Computed values

Ta<sub>2</sub>NbAl<sub>9</sub> (space group C2/m), neutral vacancy on the Ta sublattice (VTa), supercell size: 36 atoms, reference: pure elements; GGA-PBE (remark: doubtful: it includes the strain energy of another functional's geometry); E<sub>form</sub>: 1.8 eV
GeBi<sub>2</sub>Te<sub>4</sub> (space group R-3m), isolated sheet, 2-layer-thick film; HSE03; ionization potential (IP): 5.1 eV
LiAg<sub>3</sub>O<sub>2</sub> (space group R-3m); r²SCAN; compression modulus: 75 GPa
(100) GeSi<sub>5</sub> surface (space group Imm2), H-terminated 5.8 Å slab; GGA-PBE; computed E<sub>gap</sub>: 1.5 eV
Hf<sub>2</sub>ZrMoO<sub>8</sub> (space group Amm2), neutral vacancy on the O sublattice (VO) (site 3 of 6), 24 atoms per supercell; GGA-PBE; mean outward relaxation of the nearest neighbours around the defect: -0.086 angstrom; max. displacement of host atoms: 0.206 angstrom
ordered MoS<sub>1.25</sub>Te<sub>0.75</sub> (space group P3m1), P substitutional on S (PS) (site 1 of 5), 1 of 20 replaced; r²SCAN (remark: doubtful: it includes the strain energy of another functional's geometry); substitution energy: 1.5 eV
ordered Al<sub>0.2</sub>Sc<sub>0.8</sub>N (space group I4/m); r²SCAN; computed maximum bandgap in the neighbourhood of the Fermi energy: 0.674 eV; computed energy gap between occupied and unoccupied states: 0.674 eV
(110) rock-salt zirconium nitride surface (space group Fm-3m), film 9.6 angstroms in thickness; GGA-PBE; density of electronic states g(E) within roughly 0.2 eV on either side of the Fermi level: 0.352 states/eV per atom